Simulation summary

crystal	symmetry	system	theory	result
tetragonal Sn2GeSi5	P-42m, tetragonal	+4.5% uniaxial strain along [110]	r2SCAN meta-GGA	lattice constant a 5.861 Å; lattice constant c 5.680 Å; density 3.838 g/cm³; mean distance to the nearest neighbour 2.459 Å; shortest distance from Sn to its first shell of neighbours 2.568 Å; longest distance from Sn to its first shell of neighbours 2.598 Å
monoclinic Cs2PbBr4	C2/m, monoclinic	+1% biaxial strain in the (010) plane	r2SCAN meta-GGA	lattice constant a 14.15 Å; lattice constant b 4.594 Å; lattice constant c 9.698 Å; density 4.598 g/cm³; mean distance to the nearest neighbour 3.232 Å; shortest distance from Pb to its first shell of neighbours 3.039 Å
triclinic NbTe2Br2	P-1, triclinic	+1.5% biaxial strain in the (001) plane	r2SCAN+D3(BJ)	lattice constant a 6.899 Å; lattice constant b 7.139 Å; lattice constant c 7.732 Å; density 5.607 g/cm³; mean distance to the nearest neighbour 2.748 Å; shortest distance from Br to its first shell of neighbours 2.809 Å
monoclinic Ag2Ga2SSe3	C2, monoclinic	-	HSE06 hybrid DFT	lattice constant a 12.35 Å; lattice constant b 6.003 Å; lattice constant c 5.923 Å; density 5.346 g/cm³; mean distance to the nearest neighbour 2.412 Å; β of the conventional cell 118.0 °